crystal  symmetry  system  method  remark  result
(100) ScF₃ at the fivefold site  -  ligand transfer F* + SiCl(CH3)3 → Cl* + SiF(CH3)3, which hands Cl to a top Sc atom (originally bonded to 5 F), cell area 1.62 nm²  rev-vdW-DF2//r2SCAN+rVV10  r2SCAN+rVV10 missed its lab check on barriers; a more strongly bound state lies off this path  overall barrier (largest rise from any state to a later one, desorption included) 0.81 eV
gas-phase ligand exchange Cu(iPr-amd) + Al(N(CH3)2)3 → Cu(N(CH3)2) + Al(N(CH3)2)2(iPr-amd)  -  iPr-amd: N,N'-diisopropylacetamidinate  ωB97X-D3(BJ)  -  reaction entropy at 298 K and 1 bar 8.5 J/(mol K); zero-point contribution to the reaction enthalpy -2.3 kJ/mol
fluorinated bixbyite In₂O₃(111) surface (3.4 bridging F/nm²)  -  C atom (in C5H7O2; bonded to 3 H and C; one of 2 alike) of reacted acetylacetone (enol) (split into C5H7O2 (on In) and H (on O)), adsorbed at an areal density of 0.56/nm²  r2SCAN ΔSCF on r2SCAN+rVV10 geometries  not checked against measurements; other products may be lower  core-level C 1s binding-energy shift (relative to C bonded to 3 H and C in gaseous Hacac, a mean over 2 such atoms) -0.82 eV; initial-state part of the C 1s shift (relative to C bonded to 3 H and C in gaseous Hacac, a mean over 2 such atoms) 0.35 eV; final-state (screening) part of the C 1s shift (relative to C bonded to 3 H and C in gaseous Hacac, a mean over 2 such atoms) -1.17 eV
reaction Sc(acac)3* → Sc(acac)2* + acac* on Al/Sc-terminated Al3Sc(111) precovered with 3.4 C2H5 per nm²  -  2.03 nm² cell, acac: acetylacetonate  harmonic transition-state theory on RPBE//rev-vdW-DF2  DFT didn't follow the whole path; may be too fast, as any rise to the separated fragments isn't counted  log10 of the reaction probability per collision from the gas (300 °C, if the layer doesn't block it) -44.2
tantalum(III) nitride (TaN)  P6̄2m  vacancy-mediated migration of K, substituting for Ta, as a complex with a vacant Ta site  RPBE on r2SCAN geometries  the same calculation in r2SCAN missed its lab check; may not be converged with the cell's size  activation energy of diffusion at a fixed vacancy concentration 3.95 eV
3C-gallium monophosphide  -  P vacancy defect complexed with a H interstitial defect, charge +1, spin 1/2, about Cs symmetry, nucleus: Ga with 3 P at 2.31 to 2.32 Å, 4.03 Å from the atom with the most spin, mean of 2 alike  r2SCAN on HSE06 geometries  this charge is never the stable one  net spin on the atom (in its Voronoi cell) 0.069 electrons
copper dialuminide (CuAl₂)  I4/mcm  unsupported (101) film with a thickness of 1.12 nm, made, conduction along [010] at 300 K, slab of 18 atomic layers cleaved to leave Al 0.34 Å above the underlying Cu plane on each face, ordered array of 4.3 N adatoms per nm² on the upper face  RPBE on rescaled r2SCAN geometries  not checked against measurements; partly reconstructed from the ideal cut; for the clean film: partly reconstructed from the ideal cut  ratio to the clean film's ballistic conductance (along the same crystal direction) 0.762
2H-tungsten(IV) selenide  -  W vacancy defect complexed with a H interstitial defect, 2H polytype, at the measured lattice, charge +1, atom: Se with 2 W at 2.46 to 2.55 Å, 2.6 Å from the defect  PBEsol ΔSCF on r2SCAN geometries  such values missed their lab check, which had only other elements; the ground state's spin is unsure; less sure, as charge may have moved towards the hole  core-level Se 3d binding-energy shift (relative to the perfect crystal) -0.72 eV